When Hg substituting for Ga (next to 1 As and 3 P) in Ga3P2As [P63mc] (1 in 24) is calculated with PBEsol+D3 (remark: doubtful: it includes the strain energy of another functional's geometry), the substitution energy is 0.97 eV.
When a substitutional As impurity at the Se site (next to 1 Cd and 3 Hg) in HgCd2SSe2 [#156] (1 in 8) is calculated with PET-OMat-S (machine-learned potential), the substitution energy is 1.19 eV.
When a substitutional Sb impurity at the Sn site (next to 4 Si) in Si2GeSn [#1] (1 in 8) is calculated with DFT-PBEsol, the substitution energy is 0.24 eV.
When a substitutional Pb impurity at the In site in In2Se [#164] (1 in 18) is calculated with hybrid DFT (HSE06) (remark: doubtful: it includes the strain energy of another functional's geometry), the substitution energy is 0.23 eV.
We ran r²SCAN+D3(BJ)-ATM on Re substituting for Ta (site 2 of 2) in Ta3N5 [Cmcm] (1 in 18) (remark: doubtful: it includes the strain energy of another functional's geometry) and found that its substitution energy is 4.50 eV.
We ran DFT-PBEsol on Ge substituting for S (site 3 of 3) in HfS3 [P21/m] (1 in 24) (remark: doubtful: it includes the strain energy of another functional's geometry) and found that its substitution energy is 4.30 eV.
We ran PET-MAD-S 1.6 (machine-learned potential) on a substitutional Hg impurity at the In site (site 1 of 2) in In3CuPd12 [#123] (1 in 6) and found that its substitution energy is 1.24 eV.
When a substitutional Al impurity at the Ge site in Ru2HfGe [#225] (1 in 8) is calculated with PET-MAD-S 1.6 (machine-learned potential), the substitution energy is -0.92 eV.